First-principles data

At the Boltzmann equation in r2SCAN+rVV10 level, InGeTe (space group R-3m) (remark: without scattering by electrons) shows a max/min LTC anisotropy at 300 K (DFT-r2SCAN + BTE) of 7.87, a lattice contribution to the thermal conductivity along the least conducting axis at 300 K, calculated by solving the BTE with the r²SCAN functional of 1.70 W/(m·K), an average lattice thermal conductivity at 300 K from the Boltzmann transport equation with r2SCAN of 9.50 W/(m·K) and a mean phonon thermal conductivity κ_ph at 300 K and 20 nm grain size calculated using r2SCAN with van der Waals corrections of 2.36 W/(m·K). At the Boltzmann equation in r2SCAN level, Cu3In2GaSe6 (space group C2) shows a max/min LTC anisotropy at 300 K (DFT-r2SCAN + BTE) of 1.07, a lattice contribution to the thermal conductivity along the least conducting axis at 300 K, calculated by solving the BTE with the r²SCAN functional of 5.38 W/(m·K), an average phonon linewidth-to-frequency ratio at 300 K from the Boltzmann transport equation with r2SCAN of 2.80 % and an average lattice thermal conductivity at 300 K from the Boltzmann transport equation with r2SCAN of 5.59 W/(m·K). At the Boltzmann equation in r2SCAN level, Y₂Mn₂O₇ (space group Fd3̄m, cubic) (remark: without scattering by spins) shows a max/min LTC anisotropy at 300 K (DFT-r2SCAN + BTE) of 1.00, a lattice contribution to the thermal conductivity along the least conducting axis at 300 K, calculated by solving the BTE with the r²SCAN functional of 5.23 W/(m·K) and an average lattice thermal conductivity at 300 K (r2SCAN) of 5.23 W/(m·K). According to Boltzmann equation in r2SCAN+rVV10, KYTe2 (space group R-3m) has a max/min LTC anisotropy at 300 K (DFT-r2SCAN + BTE) of 1.74, a lattice contribution to the thermal conductivity along the least conducting axis at 300 K, calculated by solving the BTE with the r²SCAN functional of 2.42 W/(m·K), a r2SCAN+vdW average phonon linewidth-to-frequency ratio at 300 K of 1.3 % and an average lattice thermal conductivity at 300 K from the Boltzmann transport equation with r2SCAN of 3.61 W/(m·K). At the Boltzmann equation in r2SCAN level, hexagonal ErInO₃ shows a max/min LTC anisotropy at 300 K (DFT-r2SCAN + BTE) of 1.22, a lattice contribution to the thermal conductivity along the least conducting axis at 300 K, calculated by solving the BTE with the r²SCAN functional of 10.36 W/(m·K), a mean relative phonon linewidth at 300 K (r2SCAN) of 1.9 % and an average lattice thermal conductivity at 300 K from the Boltzmann transport equation with r2SCAN of 11.11 W/(m·K). According to Boltzmann equation in r2SCAN+rVV10, Cu₂CdSnTeSe₃ (space group Cm, monoclinic) (remark: without scattering by electrons) has a max/min LTC anisotropy at 300 K (DFT-r2SCAN + BTE) of 1.18, a lattice contribution to the thermal conductivity along the least conducting axis at 300 K, calculated by solving the BTE with the r²SCAN functional of 3.64 W/(m·K) and an average lattice thermal conductivity at 300 K from the Boltzmann transport equation with r2SCAN of 4.07 W/(m·K). At the Boltzmann equation in r2SCAN level, SrLaMnSbO₆ (space group Pc, monoclinic) (remark: without scattering by spins) shows a max/min LTC anisotropy at 300 K (DFT-r2SCAN + BTE) of 1.29, a lattice contribution to the thermal conductivity along the least conducting axis at 300 K, calculated by solving the BTE with the r²SCAN functional of 2.87 W/(m·K) and an average lattice thermal conductivity at 300 K (r2SCAN) of 3.3 W/(m·K). According to Boltzmann equation in r2SCAN+rVV10, ordered AlSb₀.₅As₀.₅ (space group I4̄2d, tetragonal) has a max/min LTC anisotropy at 300 K (DFT-r2SCAN + BTE) of 1.08, a lattice contribution to the thermal conductivity along the least conducting axis at 300 K, calculated by solving the BTE with the r²SCAN functional of 39.38 W/(m·K), a r2SCAN+vdW average phonon linewidth-to-frequency ratio at 300 K of 0.2 % and an average lattice thermal conductivity at 300 K from the Boltzmann transport equation with r2SCAN of 41.46 W/(m·K). At the Boltzmann equation in r2SCAN level, Zn₃Se₂S (space group Cc, monoclinic) shows a max/min LTC anisotropy at 300 K (DFT-r2SCAN + BTE) of 1.14, a lattice contribution to the thermal conductivity along the least conducting axis at 300 K, calculated by solving the BTE with the r²SCAN functional of 13.69 W/(m·K), an average phonon linewidth-to-frequency ratio at 300 K from the Boltzmann transport equation with r2SCAN of 1.22 % and an average lattice thermal conductivity at 300 K (r2SCAN) of 14.6 W/(m·K). According to Boltzmann equation in r2SCAN, vanadium(II) sulfide (VS) (space group P6₃/mmc, hexagonal) (remark: without scattering by spins) has a max/min LTC anisotropy at 300 K (DFT-r2SCAN + BTE) of 1.50, a lattice contribution to the thermal conductivity along the least conducting axis at 300 K, calculated by solving the BTE with the r²SCAN functional of 16.14 W/(m·K) and an average lattice thermal conductivity at 300 K (r2SCAN) of 19.2 W/(m·K). According to Boltzmann equation in r2SCAN, zinc-blende beryllium telluride has a max/min LTC anisotropy at 300 K (DFT-r2SCAN + BTE) of 1.00, a lattice contribution to the thermal conductivity along the least conducting axis at 300 K, calculated by solving the BTE with the r²SCAN functional of 77.25 W/(m·K), a mean relative phonon linewidth at 300 K (r2SCAN) of 0.2 % and an average lattice thermal conductivity at 300 K from the Boltzmann transport equation with r2SCAN of 77.25 W/(m·K). According to Boltzmann equation in r2SCAN, Ca4GdSe5 (space group I4/mmm) (remark: without scattering by electrons or spins; metallic, and in good metals electrons carry most of the heat; the lattice part leaves out scattering by electrons, so may be too high) has a max/min LTC anisotropy at 300 K (DFT-r2SCAN + BTE) of 1.96, a lattice contribution to the thermal conductivity along the least conducting axis at 300 K, calculated by solving the BTE with the r²SCAN functional of 7.05 W/(m·K) and an average lattice thermal conductivity at 300 K from the Boltzmann transport equation with r2SCAN of 11.54 W/(m·K). According to Boltzmann equation in r2SCAN+rVV10, Hg2Sn2Sb3P (space group C2) (remark: without scattering by electrons; metallic, and in good metals electrons carry most of the heat; the lattice part leaves out scattering by electrons, so may be too high) has a max/min LTC anisotropy at 300 K (DFT-r2SCAN + BTE) of 1.17, a lattice contribution to the thermal conductivity along the least conducting axis at 300 K, calculated by solving the BTE with the r²SCAN functional of 0.65 W/(m·K) and a mean phonon thermal conductivity κ_ph at 300 K calculated using r2SCAN with van der Waals corrections of 0.718 W/(m·K). At the Boltzmann equation in r2SCAN level, AgTe2 (space group Pa-3) (remark: without scattering by electrons; metallic, and in good metals electrons carry most of the heat; the lattice part leaves out scattering by electrons, so may be too high) shows a max/min LTC anisotropy at 300 K (DFT-r2SCAN + BTE) of 1.00, a lattice contribution to the thermal conductivity along the least conducting axis at 300 K, calculated by solving the BTE with the r²SCAN functional of 0.72 W/(m·K) and an average lattice thermal conductivity at 300 K (r2SCAN) of 0.718 W/(m·K). At the Boltzmann equation in r2SCAN+rVV10 level, chalcopyrite MgSnP₂ shows a max/min LTC anisotropy at 300 K (DFT-r2SCAN + BTE) of 1.14, a lattice contribution to the thermal conductivity along the least conducting axis at 300 K, calculated by solving the BTE with the r²SCAN functional of 17.92 W/(m·K), a r2SCAN+vdW average phonon linewidth-to-frequency ratio at 300 K of 0.8 % and an average lattice thermal conductivity at 300 K from the Boltzmann transport equation with r2SCAN of 18.73 W/(m·K). At the Boltzmann equation in r2SCAN level, Ag₆Pb₃ZnFe₂S₁₂ (space group I4̄, tetragonal) (remark: without scattering by electrons or spins; metallic, and in good metals electrons carry most of the heat; the lattice part leaves out scattering by electrons, so may be too high) shows a max/min LTC anisotropy at 300 K (DFT-r2SCAN + BTE) of 1.19, a lattice contribution to the thermal conductivity along the least conducting axis at 300 K, calculated by solving the BTE with the r²SCAN functional of 0.62 W/(m·K) and an average lattice thermal conductivity at 300 K (r2SCAN) of 0.703 W/(m·K). At the Boltzmann equation in r2SCAN level, NiMnSc2O6 (space group P21/c) (remark: without scattering by spins) shows a max/min LTC anisotropy at 300 K (DFT-r2SCAN + BTE) of 1.12, a lattice contribution to the thermal conductivity along the least conducting axis at 300 K, calculated by solving the BTE with the r²SCAN functional of 4.41 W/(m·K) and an average lattice thermal conductivity at 300 K from the Boltzmann transport equation with r2SCAN of 4.75 W/(m·K). At the Boltzmann equation in r2SCAN level, PdSi₆₄ (space group P4̄3m, cubic) shows a max/min LTC anisotropy at 300 K (DFT-r2SCAN + BTE) of 1.00, a lattice contribution to the thermal conductivity along the least conducting axis at 300 K, calculated by solving the BTE with the r²SCAN functional of 7.67 W/(m·K), a mean relative phonon linewidth at 300 K (r2SCAN) of 1.8 % and an average lattice thermal conductivity at 300 K from the Boltzmann transport equation with r2SCAN of 7.67 W/(m·K). At the Boltzmann equation in r2SCAN level, ordered GaSb₀.₁₂₅As₀.₈₇₅ (space group F4̄3m, cubic) shows a max/min LTC anisotropy at 300 K (DFT-r2SCAN + BTE) of 1.00, a lattice contribution to the thermal conductivity along the least conducting axis at 300 K, calculated by solving the BTE with the r²SCAN functional of 28.12 W/(m·K), an average phonon linewidth-to-frequency ratio at 300 K from the Boltzmann transport equation with r2SCAN of 0.50 %, an average lattice thermal conductivity at 300 K from the Boltzmann transport equation with r2SCAN of 28.12 W/(m·K) and a direction-averaged κ_L (r2SCAN, 300 K, 20 nm grains) of 5 W/(m·K). According to Boltzmann equation in r2SCAN, SrRuO₄ (space group I4₁/a, tetragonal) (remark: without scattering by spins) has a max/min LTC anisotropy at 300 K (DFT-r2SCAN + BTE) of 1.18, a lattice contribution to the thermal conductivity along the least conducting axis at 300 K, calculated by solving the BTE with the r²SCAN functional of 1.58 W/(m·K), an average lattice thermal conductivity at 300 K from the Boltzmann transport equation with r2SCAN of 1.77 W/(m·K) and a direction-averaged κ_L (r2SCAN, 300 K, 50 nm grains) of 1.5 W/(m·K). According to Boltzmann equation in r2SCAN, ordered Mg₀.₇₅Cd₀.₂₅S (space group P4̄3m, cubic) has a max/min LTC anisotropy at 300 K (DFT-r2SCAN + BTE) of 1.00, a lattice contribution to the thermal conductivity along the least conducting axis at 300 K, calculated by solving the BTE with the r²SCAN functional of 12.69 W/(m·K), a mean relative phonon linewidth at 300 K (r2SCAN) of 0.9 % and an average lattice thermal conductivity at 300 K from the Boltzmann transport equation with r2SCAN of 12.69 W/(m·K). According to Boltzmann equation in r2SCAN, AgGe₃Te₄ (space group Pm, monoclinic) (remark: without scattering by electrons; metallic, and in good metals electrons carry most of the heat; the lattice part leaves out scattering by electrons, so may be too high) has a max/min LTC anisotropy at 300 K (DFT-r2SCAN + BTE) of 2.08, a lattice contribution to the thermal conductivity along the least conducting axis at 300 K, calculated by solving the BTE with the r²SCAN functional of 0.56 W/(m·K) and an average lattice thermal conductivity at 300 K (r2SCAN) of 0.88 W/(m·K). At the Boltzmann equation in r2SCAN level, Mg2ScCr3Se8 (space group R-3m) (remark: without scattering by spins) shows a max/min LTC anisotropy at 300 K (DFT-r2SCAN + BTE) of 1.07, a lattice contribution to the thermal conductivity along the least conducting axis at 300 K, calculated by solving the BTE with the r²SCAN functional of 9.12 W/(m·K) and an average lattice thermal conductivity at 300 K (r2SCAN) of 9.33 W/(m·K). According to Boltzmann equation in r2SCAN+rVV10, Ca2GdO3 (space group P-3m1) (remark: without scattering by electrons or spins; metallic, and in good metals electrons carry most of the heat; the lattice part leaves out scattering by electrons, so may be too high) has a max/min LTC anisotropy at 300 K (DFT-r2SCAN + BTE) of 1.72, a lattice contribution to the thermal conductivity along the least conducting axis at 300 K, calculated by solving the BTE with the r²SCAN functional of 8.42 W/(m·K) and an average lattice thermal conductivity at 300 K from the Boltzmann transport equation with r2SCAN of 12.49 W/(m·K). According to Boltzmann equation in r2SCAN, MgCr2S4 (space group Fd-3m) (remark: without scattering by spins) has a max/min LTC anisotropy at 300 K (DFT-r2SCAN + BTE) of 1.00, a lattice contribution to the thermal conductivity along the least conducting axis at 300 K, calculated by solving the BTE with the r²SCAN functional of 20.85 W/(m·K) and an average lattice thermal conductivity at 300 K (r2SCAN) of 20.85 W/(m·K). At the Boltzmann equation in r2SCAN level, spinel manganous ferrite (remark: without scattering by electrons or spins) shows a max/min LTC anisotropy at 300 K (DFT-r2SCAN + BTE) of 1.00, a lattice contribution to the thermal conductivity along the least conducting axis at 300 K, calculated by solving the BTE with the r²SCAN functional of 12.35 W/(m·K) and an average lattice thermal conductivity at 300 K (r2SCAN) of 12.35 W/(m·K). At the Boltzmann equation in r2SCAN+rVV10 level, ordered In₀.₅Al₀.₅O (space group R3̄m, rhombohedral) (remark: without scattering by electrons; metallic, and in good metals electrons carry most of the heat; the lattice part leaves out scattering by electrons, so may be too high) shows a max/min LTC anisotropy at 300 K (DFT-r2SCAN + BTE) of 1.75, a lattice contribution to the thermal conductivity along the least conducting axis at 300 K, calculated by solving the BTE with the r²SCAN functional of 26.55 W/(m·K) and a mean phonon thermal conductivity κ_ph at 300 K calculated using r2SCAN with van der Waals corrections of 39.82 W/(m·K). At the Boltzmann equation in r2SCAN+rVV10 level, PbCu₂CdTe₃Se (space group Cm, monoclinic) (remark: without scattering by electrons; metallic, and in good metals electrons carry most of the heat; the lattice part leaves out scattering by electrons, so may be too high) shows a max/min LTC anisotropy at 300 K (DFT-r2SCAN + BTE) of 1.43, a lattice contribution to the thermal conductivity along the least conducting axis at 300 K, calculated by solving the BTE with the r²SCAN functional of 2.69 W/(m·K) and an average lattice thermal conductivity at 300 K from the Boltzmann transport equation with r2SCAN of 3.43 W/(m·K). According to Boltzmann equation in r2SCAN, CuSi₂P₃ (space group Cc, monoclinic) has a max/min LTC anisotropy at 300 K (DFT-r2SCAN + BTE) of 1.17, a lattice contribution to the thermal conductivity along the least conducting axis at 300 K, calculated by solving the BTE with the r²SCAN functional of 22.62 W/(m·K), an average phonon linewidth-to-frequency ratio at 300 K from the Boltzmann transport equation with r2SCAN of 0.64 % and an average lattice thermal conductivity at 300 K (r2SCAN) of 24.58 W/(m·K). According to Boltzmann equation in r2SCAN, Ca₂Cd₃Se₄S (space group I4̄m2, tetragonal) has a max/min LTC anisotropy at 300 K (DFT-r2SCAN + BTE) of 2.51, a lattice contribution to the thermal conductivity along the least conducting axis at 300 K, calculated by solving the BTE with the r²SCAN functional of 1.42 W/(m·K), a mean relative phonon linewidth at 300 K (r2SCAN) of 2.2 % and an average lattice thermal conductivity at 300 K from the Boltzmann transport equation with r2SCAN of 2.86 W/(m·K). According to Boltzmann equation in r2SCAN+rVV10, MgHg₂Te₃ (space group Cc, monoclinic) has a max/min LTC anisotropy at 300 K (DFT-r2SCAN + BTE) of 1.25, a lattice contribution to the thermal conductivity along the least conducting axis at 300 K, calculated by solving the BTE with the r²SCAN functional of 0.40 W/(m·K), an average phonon linewidth-to-frequency ratio at 300 K from the Boltzmann transport equation with r2SCAN of 7.60 % and a mean phonon thermal conductivity κ_ph at 300 K calculated using r2SCAN with van der Waals corrections of 0.44 W/(m·K). At the Boltzmann equation in r2SCAN level, La2IrO6 (space group P21/c) (remark: without scattering by spins) shows a max/min LTC anisotropy at 300 K (DFT-r2SCAN + BTE) of 1.30, a lattice contribution to the thermal conductivity along the least conducting axis at 300 K, calculated by solving the BTE with the r²SCAN functional of 2.76 W/(m·K) and an average lattice thermal conductivity at 300 K (r2SCAN) of 3.07 W/(m·K).